First-principles data

1. GeI3 [R-3], scheme: MBD-FI, parts: molecules: HSE06 without dispersion (on r2SCAN+rVV10's structures) lattice energy in HSE06 without a dispersion term -1.1 kJ/mol
2. BCl3 [P63/m], scheme: MBD, parts: molecules: the tool for HSE06 with many-body dispersion lattice energy in HSE06 without a dispersion term -4.7 kJ/mol
3. CF2O3S2 [P3121], scheme: MBD, parts: molecules: HSE06 without dispersion (on r2SCAN+rVV10's structures) lattice energy in HSE06 without a dispersion term 15.8 kJ/mol